Simulation summary

* bare Mo(110) versus amorphous Si3N4 with 4.3 NH2 and 4.3 NH per nm², initial uptake of tricarbonyl(cycloheptatriene)molybdenum after the inhibitor butanal (100 Pa; a layer with a one-molecule gap in each cell wherever it stays), precursor at 10 Pa: transition-state theory on rev-vdW-DF2//r2SCAN+rVV10 (no better than guessing on published processes) (remark: this method missed its lab check on sticking probabilities; first steps on ideal surfaces, not a film's selectivity; one patch of a glass that a learned potential made; the slab has a lower form; this approach missed its lab check on selectivity; uptake on Mo(110) is rough) decadic logarithm of the uptake rate ratio r(Mo(110))/r(Si3N4) at 150 °C -21.7, decadic logarithm of the uptake rate ratio r(Mo(110))/r(Si3N4) at 250 °C -18.1, decadic logarithm of the uptake rate ratio r(Mo(110))/r(Si3N4) at 350 °C -15.6